* the reactant complex of the gas-phase reaction Ru(C6H6) + Si(OH)(NH2)3 → RuH(OSi(NH2)3)(C6H6), triplet; second reactant: a molecular model of a silanol on nitride; surface modeled: silicon nitride: PBE0-D3(BJ)//ωB97X-D3(BJ) (ωB97X-V for some structures) (remark: not checked against measurements) relative enthalpy at 298 K (vs. separated reactants) -116.3 kJ/mol